Relaxed structures from a DFT study of Mo substituting for Ni at the coincidence interface of NiAl(110) with O-terminated α-quartz SiO2(0001)

They can include metastable forms and reference structures, such as a clean host or a free molecule. Learned potentials proposed many of the starting structures, and made any amorphous part.

A slab (Al92MoNi91O96Si40, net moment 3.5 μB), relaxed in r2SCAN with the first 54 atoms held:
320
Lattice="8.5906 0 0 0 20.2483 0 0 0 36.5" pbc="T T F"
Si 1.721 12.199 15.049
O 2.204 10.683 15.067
Si 1.805 7.101 15.336
Si 5.924 9.851 15.316
Si 1.688 17.089 15.341
Si 6.051 14.707 15.378
Si 6.151 19.43 15.353
Si 1.35 2.234 15.541
Si 5.831 4.633 15.468
O 5.475 0.411 16.125
O 1.165 8.38 16.137
O 6.087 8.532 16.229
O 5.422 11.062 16.289
O 6.557 13.489 16.318
O 2.344 15.921 16.283
O 1.01 3.581 16.354
O 2.326 6.003 16.386
O 5.229 15.69 16.383
O 0.728 17.831 16.438
O 6.41 18.176 16.367
O 6.87 3.853 16.504
Al 2.36 9.73 16.47
O 1.416 0.973 16.603
O 4.889 5.296 16.65
O 1.46 12.817 16.575
Al 8.49 4.444 17.481
Al 3.287 5 17.531
Al 5.874 12.322 17.498
Al 5.809 16.915 17.548
Al 3.006 16.685 17.829
Al 0.069 16.781 17.811
Al 0.117 0.612 17.944
Al 2.833 0.674 17.907
Al 5.644 0.659 17.853
Al 0.334 8.46 17.875
Al 0.188 12.48 17.932
Al 2.891 12.56 17.924
Ni 1.487 14.754 17.912
Al 5.774 8.43 17.958
Ni 4.417 14.513 18.017
Ni 7.367 14.653 18.017
Al 5.869 4.613 18.116
Ni 4.17 10.477 18.078
Ni 1.561 18.764 18.133
Ni 7.201 18.951 18.122
Ni 7.101 2.482 18.219
Ni 1.925 3.15 18.195
Ni 1.363 6.28 18.234
Ni 4.206 18.799 18.171
Ni 4.3 2.659 18.31
Ni 7.466 6.517 18.319
Ni 7.521 10.481 18.267
Ni 2.962 8.428 18.371
Ni 1.549 10.507 18.466
O 3.622 18.616 6.502
O 4.513 12.816 6.594
O 8.093 16.005 6.605
O 0.291 10.148 6.721
O 0.009 0.393 6.843
O 4.613 2.854 6.846
O 8.556 5.292 6.85
O 4.347 7.27 6.869
O 5.251 11.876 7.677
O 0.922 4.362 7.765
O 5.014 16.922 7.792
O 0.912 19.725 7.816
O 5.272 1.829 7.908
O 0.966 9.304 7.918
Si 7.527 16.322 8.05
Si 3.851 18.122 8.015
O 5.216 6.629 8.068
Si 4.049 12.868 8.143
Si 8.336 10.337 8.232
O 6.293 17.474 8.173
Si 8.288 0.369 8.429
Si 4.067 2.82 8.366
Si 8.296 5.2 8.44
Si 3.971 7.627 8.402
O 2.628 12.286 8.579
O 6.917 9.77 8.678
O 6.96 14.954 8.742
O 2.582 17.402 8.698
O 2.621 2.279 8.757
O 7.056 4.422 9.072
O 2.668 7.041 9.105
O 4.366 9.04 9.066
O 0.115 11.643 9.105
O 4.422 14.099 9.107
O 8.556 17.04 9.089
O 4.405 19.23 9.069
O 7.017 19.918 9.058
O 0.129 1.601 9.385
O 4.448 3.98 9.425
O 0.092 6.423 9.421
Si 5.735 9.573 9.749
Si 1.528 12.128 9.748
Si 5.806 14.618 9.795
Si 1.385 17.334 9.763
Si 5.696 19.639 9.929
Si 1.565 2.075 9.953
Si 5.846 4.387 10.131
Si 1.426 6.998 10.13
O 5.404 10.953 10.512
O 1.347 13.518 10.524
O 1.288 18.725 10.61
O 5.353 0.793 10.682
O 1.101 8.477 10.688
O 5.468 15.914 10.69
O 1.327 3.461 10.763
O 5.669 5.838 10.815
O 6.234 8.462 10.814
O 2.006 10.987 10.791
O 6.305 13.433 10.78
O 1.715 16.15 10.816
O 2.147 0.959 10.963
O 5.999 18.516 11.058
O 6.157 3.275 11.269
O 1.823 5.999 11.356
Si 1.654 9.666 11.636
Si 5.829 12.111 11.555
Si 1.59 14.736 11.551
Si 6.063 7.13 11.69
Si 5.787 17.074 11.746
Si 1.777 19.813 11.689
Si 5.725 1.824 11.849
Si 1.515 4.524 11.953
O 3.014 9.156 12.33
O 2.978 14.536 12.372
O 7.461 6.893 12.469
O 7.065 11.631 12.46
O 4.531 12.421 12.477
O 0.286 14.746 12.534
O 3.07 19.316 12.513
O 7.15 16.767 12.576
O 4.381 2.007 12.742
O 0.517 10.003 12.729
O 4.487 17.106 12.73
O 0.58 20.116 12.729
O 6.928 1.28 12.767
O 0.124 4.592 12.815
O 4.872 7.339 12.763
O 2.749 4.113 12.926
Si 3.886 13.625 13.339
Si 3.948 8.472 13.431
Si 8.174 15.881 13.443
Si 8.122 11.024 13.493
Si 3.876 18.369 13.533
Si 8.121 0.66 13.641
Si 8.047 5.869 13.561
Si 3.682 3.058 13.719
O 0.822 16.733 14.042
O 4.851 9.607 14.132
O 5.102 14.36 14.113
O 5.176 19.108 14.118
O 0.359 12.251 14.18
O 0.23 1.899 14.435
O 0.664 6.548 14.374
O 4.873 3.827 14.5
O 2.901 13.115 14.5
O 6.825 5.527 14.576
O 3.068 7.731 14.569
O 7.354 10.219 14.66
O 7.587 19.859 14.744
O 2.796 2.309 14.84
O 7.402 15.331 14.754
O 2.925 17.975 14.787
Ni 7.177 16.689 19.718
Ni 4.481 12.614 19.766
Ni 7.213 12.614 19.826
Ni 1.525 16.649 19.849
Ni 4.454 16.678 19.776
Ni 7.221 0.53 19.929
Al 0.119 14.62 19.905
Al 2.966 14.636 19.875
Al 5.851 14.644 19.903
Ni 1.517 0.437 19.986
Ni 4.359 0.491 19.994
Al 0.157 2.54 19.963
Ni 7.337 4.527 20.028
Ni 4.301 4.555 20.019
Al 5.813 6.528 20.043
Al 2.99 6.611 20.008
Ni 7.273 8.549 19.997
Al 5.836 10.587 19.977
Ni 1.554 12.592 20.019
Al 0.062 18.697 19.984
Al 5.799 18.741 19.99
Al 5.795 2.544 20.132
Ni 1.557 4.577 20.14
Ni 4.519 8.579 20.129
Al 2.92 18.687 20.056
Al 2.914 2.48 20.178
Al 0.155 6.568 20.218
Ni 1.478 8.59 20.244
Al 0.079 10.595 20.235
Al 3.061 10.555 20.166
Al 5.821 12.633 21.948
Ni 1.546 14.633 21.895
Ni 7.241 14.643 21.927
Ni 4.417 14.655 21.904
Al 0.069 16.653 21.897
Al 2.976 16.652 21.906
Al 5.832 16.673 21.909
Al 0.082 0.474 22.003
Al 2.941 0.46 22.049
Al 5.821 0.474 22.021
Ni 7.283 2.492 22.034
Al 0.082 12.639 22.011
Al 3.018 12.632 21.989
Ni 1.488 18.676 22.009
Ni 4.399 18.68 21.997
Ni 7.245 18.697 22.005
Ni 1.485 2.499 22.089
Ni 4.387 2.494 22.096
Al 0.102 4.526 22.119
Al 2.966 4.53 22.126
Al 5.83 4.519 22.075
Ni 4.408 6.54 22.059
Ni 7.233 6.522 22.102
Ni 1.587 6.554 22.137
Al 2.997 8.567 22.129
Al 5.867 8.558 22.105
Ni 1.572 10.607 22.132
Ni 4.458 10.59 22.102
Ni 7.204 10.617 22.1
Al 0.078 8.569 22.155
Ni 1.532 16.653 23.917
Ni 7.254 0.472 24.045
Ni 1.57 12.611 24.026
Ni 7.221 12.628 24.025
Al 0.099 14.64 23.959
Al 2.979 14.645 23.96
Al 5.818 14.66 23.968
Ni 4.396 16.687 23.975
Ni 7.243 16.674 23.98
Al 0.104 18.695 24.011
Al 2.933 18.698 24.002
Al 5.819 18.698 24.024
Ni 1.511 0.494 24.056
Ni 4.396 0.477 24.051
Al 0.086 2.514 24.105
Al 2.952 2.504 24.099
Al 5.84 2.489 24.097
Ni 4.418 4.503 24.136
Al 0.104 6.548 24.132
Al 2.996 6.544 24.148
Al 5.821 6.541 24.141
Ni 4.416 8.566 24.127
Al 0.099 10.604 24.091
Al 2.987 10.597 24.1
Al 5.84 10.6 24.118
Ni 4.412 12.615 24.064
Ni 1.529 4.543 24.156
Ni 7.25 4.53 24.167
Ni 1.537 8.579 24.161
Ni 7.269 8.571 24.151
Al 0.16 16.654 25.942
Al 0.093 12.639 25.983
Ni 1.555 14.622 25.975
Ni 4.397 14.682 26.017
Ni 7.239 14.672 25.996
Al 2.92 16.67 25.987
Ni 4.294 18.706 25.979
Ni 7.331 18.673 25.989
Al 5.829 0.406 26.093
Al 0.101 0.491 26.062
Al 2.949 0.492 26.066
Ni 1.531 2.512 26.11
Ni 4.405 2.484 26.112
Ni 7.25 2.502 26.115
Ni 1.571 6.562 26.131
Ni 7.242 6.558 26.14
Al 2.988 8.583 26.137
Al 5.821 8.591 26.133
Ni 1.533 10.606 26.105
Ni 4.399 10.601 26.078
Ni 7.284 10.601 26.099
Al 3.018 12.631 26.123
Al 5.795 12.653 26.14
Al 5.781 16.698 26.052
Ni 1.525 18.714 26.076
Al 2.977 4.519 26.151
Al 5.818 4.529 26.186
Al 0.106 4.552 26.191
Ni 4.401 6.559 26.204
Al 0.109 8.545 26.189
Ni 1.472 12.623 27.918
Ni 7.324 12.645 27.949
Ni 7.381 16.616 27.855
Ni 5.788 18.558 27.869
Ni 1.545 0.468 27.993
Ni 4.385 0.482 28.035
Ni 7.271 0.519 28.02
Ni 4.229 16.597 27.986
Ni 1.475 16.732 28.037
Ni 1.573 4.486 28.073
Ni 0.118 6.483 28.106
Ni 1.58 8.634 28.094
Ni 4.399 8.678 28.069
Ni 7.225 8.677 28.085
Al 0.133 14.61 28.067
Al 2.934 14.604 28.113
Al 0.022 18.778 28.116
Al 0.113 2.485 28.222
Al 2.971 2.485 28.234
Al 5.817 2.47 28.173
Ni 7.25 4.5 28.158
Ni 4.365 4.58 28.171
Al 5.907 6.659 28.228
Al 0.112 10.648 28.215
Al 2.962 10.671 28.163
Al 5.834 10.698 28.16
Mo 5.848 14.641 28.196
Al 3.029 18.709 28.159
Al 2.886 6.591 28.274
Al 5.874 17.028 29.725
Al 5.891 19.878 29.709
Al 0.083 8.016 29.783
Al 8.538 16.69 29.94
Al 5.826 4.563 30.002
